At the PBEsol level, Mg8Ag6AlGa (space group #139) shows a density of states within about 0.4 eV of the Fermi energy of 0.300 states/eV per atom.
At the BLYP level, Au6In5 (space group C2/m) (-1.5% uniaxial strain along [100]) shows a density of states within about 0.4 eV of the Fermi energy of 0.336 states/eV per atom.
According to LDA, Li3MgRh4Zn4 (space group #8) has a density of states within about 0.4 eV of the Fermi energy of 0.483 states/eV per atom.
According to PBEsol, YRu4Pb6 (space group I-42m) (on the lattice of YRu4Sn6) has a density of states within about 0.4 eV of the Fermi energy of 0.622 states/eV per atom.
According to r2SCAN, Ruddlesden–Popper Sr3V2O7 (under 4.5 GPa pressure) has a density of states within about 0.4 eV of the Fermi energy of 0.330 states/eV per atom, a spin polarisation near the Fermi level of 88.91 % and a largest single-site spin moment (m_max) of 0.997 μ_B.
According to revTPSS, Pt3AuSn8 (space group #148) (under 6 GPa pressure) has a density of states within about 0.4 eV of the Fermi energy of 0.478 states/eV per atom.
At the BEEF-vdW level, Hf3SnC2 MAX phase (using the Hf3GaC2 cell parameters) shows a density of states within about 0.4 eV of the Fermi energy of 0.243 states/eV per atom.
At the optB88-vdW level, BiNi2F9 (space group #150) shows a density of states within about 0.4 eV of the Fermi energy of 0.259 states/eV per atom, a spin polarisation near the Fermi level of 45.89 % and a largest single-site spin moment (m_max) of 0.842 μ_B.
At the WC level, SrCoPdO6 (space group #162) (remark: doubtful: a missing or small moment may come from starting with too little spin, or none) shows a density of states within about 0.4 eV of the Fermi energy of 0.683 states/eV per atom and a spin polarisation near the Fermi level of -20.08 %.
According to r2SCAN+rVV10, VPt2SSe5 (space group P3m1) (spins ferromagnetic) has a density of states within about 0.4 eV of the Fermi energy of 0.394 states/eV per atom, a spin polarisation near the Fermi level of 63.09 % and a largest single-site spin moment (m_max) of 1.696 μ_B.
According to v2-sregTM, VMoP2 (space group P63/mmc) has a density of states within about 0.4 eV of the Fermi energy of 0.515 states/eV per atom.
At the PBEsol level, Be8HfTa3 (space group Fmmm) shows a density of states within about 0.4 eV of the Fermi energy of 0.355 states/eV per atom.
According to rev-vdW-DF2, As10Te3 (space group R-3m) (at 6 GPa) (remark: doubtful) has a density of states within about 0.4 eV of the Fermi energy of 0.243 states/eV per atom.
At the OFR2 level, La8IrRuZn6 (space group #65) (under 1 GPa pressure) shows a density of states within about 0.4 eV of the Fermi energy of 0.768 states/eV per atom.
At the LDA level, NbCo2Ag (space group #225) shows a density of states within about 0.4 eV of the Fermi energy of 0.773 states/eV per atom.
According to SCAN+rVV10, NpCo2 (space group #166) (remark: doubtful) has a density of states within about 0.4 eV of the Fermi energy of 1.904 states/eV per atom, a spin polarisation near the Fermi level of 0.62 % and a largest single-site spin moment (m_max) of 2.362 μ_B. When NpCo2 (cubic Laves phase (MgCu2 type), Fd-3m) is measured, the ordered moment is 0.5 μB (for Np, neutron diffraction or Mössbauer).